[DFT-PBEsol] sodium yttrium sulfide [#166], neutral Sᵢ, 28-atom cell, from the pure elements: E_f = 1.49 eV
[PW91] In₅AlN₆ [#156], neutral Al_In (site 2 of 5), 36-atom cell, from the pure elements (remark: doubtful: it includes the strain energy of another functional's geometry): E_f = -2.99 eV
[DFT-r2SCAN] cesium hexachlororhenate [#225], neutral Va_Cs, 36-atom cell, from the pure elements: E_f = 5.03 eV
[MACE-MPA-0 (machine-learned potential)] NbSSe [#156], neutral Va_S (site 2 of 4), 36-atom cell, from the pure elements (remark: doubtful: it includes the strain energy of another functional's geometry): E_f = 2.62 eV
[PBE+D4] MgZn₄Te₅ [#8], neutral Va_Te (site 3 of 5), 30-atom cell, from the pure elements (remark: doubtful: it includes the strain energy of another functional's geometry): E_f = 2.84 eV
[DFT-PBEsol] Li₂AgSn [#225], neutral Li_Sn, 32-atom cell, from the pure elements: E_f = 0.49 eV
[DFT (LDA)] silver aluminum telluride [#166], neutral Va_Te, 52-atom cell, from the pure elements (remark: doubtful: it includes the strain energy of another functional's geometry): E_f = 1.16 eV
[PBE+D3(BJ)] 1T-HfS2 [P-3m1], neutral S vacancy, 27-atom cell, Hf-rich: E_f = 1.44 eV
[MACE-MPA-0+D3(BJ) (machine-learned potential)] MgInAlO₄ [#160], neutral Cuᵢ, 28-atom cell, from the pure elements: E_f = 4.42 eV
[DFT-PBEsol] CdZn₃Te₄ [#156], neutral Cdᵢ, 32-atom cell, from the pure elements: E_f = 1.78 eV
[PET-OMat-S (machine-learned potential)] cesium tetrachloropalladate(II) [#123], neutral Va_Pd, 28-atom cell, from the pure elements: E_f = 3.28 eV
[SevenNet-0 (machine-learned potential)] In₂GaAlO₆ [#187], neutral Va_O (next to 1 Ga and 3 In), 30-atom cell, from the pure elements: E_f = 4.37 eV
[DFT-PBEsol] Ge₇Si [#156], neutral Va_Ge (site 2 of 7), 32-atom cell, Si-rich (remark: doubtful): E_f = 2.15 eV
[PET-OMAD-S (machine-learned potential)] Sn₄Ge₇Si [#156], neutral Va_Sn (site 2 of 4), 36-atom cell, from the pure elements: E_f = 1.86 eV
[DFT-PBE] CoNiSi4 [P4/mmm], neutral Si interstitial, 24-atom cell, from the pure elements: E_f = 3.84 eV
[rSCAN] In2PSb [P3m1], neutral In-on-Sb antisite (site 2 of 2), 32-atom cell, from the pure elements (remark: doubtful: it includes the strain energy of another functional's geometry): E_f = 1.06 eV
[DFT-r2SCAN] MgBe₄Au₃ [#146], neutral Mg_Au, 32-atom cell, from the pure elements (remark: doubtful: it includes the strain energy of another functional's geometry): E_f = 0.82 eV
[DFT-r2SCAN] 3C-SiC [F-43m], neutral C vacancy, 32-atom cell, Si-rich: E_f = 4.71 eV
[PBEsol+D3] InAlO3 [R32], neutral F interstitial, 40-atom cell, from the pure elements (remark: doubtful: it includes the strain energy of another functional's geometry): E_f = 0.36 eV
[DFT-r2SCAN] LiAg2Al [Fm-3m], neutral Al vacancy, 32-atom cell, from the pure elements: E_f = 1.40 eV
[DFT-PBEsol] Ti₂TaNbB₈ [#47], neutral Va_B (site 2 of 2), 24-atom cell, from the pure elements: E_f = 1.51 eV
[DFT-PBE] WMoSe₄ [#164], neutral Se_W, 36-atom cell, from the pure elements (remark: doubtful: it includes the strain energy of another functional's geometry): E_f = 4.91 eV
[PBE+D3(BJ)] Cd2I3Cl [R-3m], neutral Cd vacancy (next to 2 Cl and 4 I), 24-atom cell, from the pure elements (remark: doubtful): E_f = 3.50 eV
[PET-OMat-S (machine-learned potential)] Hf₃Si₃N₈ [#146], neutral Va_Si, 28-atom cell, from the pure elements: E_f = 6.64 eV
[MACE-MPA-0 (machine-learned potential)] Cd₃Hg₂S₅ [#160], neutral S_Hg (site 1 of 2), 30-atom cell, from the pure elements: E_f = 1.94 eV
[SevenNet-l3i5 (machine-learned potential)] Ba2SrTi3O9 [P4mm], neutral Ba vacancy (site 1 of 2), 30-atom cell, from the pure elements: E_f = 8.38 eV
[r2SCAN+D3(BJ)] 2H-tungsten disulfide, neutral Va_S, 24-atom cell, S-rich: E_f = 3.53 eV
[SevenNet-l3i5 (machine-learned potential)] WVSe₄ [#187], neutral vanadium-on-W antisite, 24-atom cell, from the pure elements (remark: doubtful: it includes the strain energy of another functional's geometry): E_f = -0.54 eV
[DFT-PBEsol] YC6 [P63/mmc], neutral C vacancy, 42-atom cell, C-rich: E_f = 2.31 eV
[PET-OMat-S (machine-learned potential)] Au₅Sn [#155], neutral Va_Au (next to 9 Au and 3 Sn), 24-atom cell, Au-rich: E_f = 0.17 eV
[MACE-MPA-0 (machine-learned potential)] GeSi₃O₈ [#65], neutral Oᵢ, 24-atom cell, from the pure elements: E_f = 4.61 eV
[revPBE+D3(BJ)] LiBiCl₂Br₂ [#65], neutral Va_Li, 24-atom cell, from the pure elements (remark: doubtful): E_f = 4.33 eV